DFT results

* CoIr6Zn (C2/m, No. 12): r²SCAN nearest neighbours (Ir–Ir) 2.64 Å, nearest neighbours (Co–Ir) 2.67 Å, nearest neighbours (Ir–Zn) 2.69 Å
* HfAu2Zn8 (Immm, No. 71): r²SCAN nearest neighbours (Zn–Zn) 2.57 Å, nearest neighbours (Au–Zn) 2.67 Å, nearest neighbours (Hf–Zn) 2.75 Å